Computed values

1. α-lithium metagallate (#166): evGW0 from r²SCAN minimum direct band gap (evGW0) 7.39 eV; vs measured: LiGaO2 (orthorhombic, Pna21): band gap = 5.6 eV
2. ZrNbGa6 (P4/mmm): DFT-PBEsol magnetic moment per atom 0.00 Bohr magnetons per atom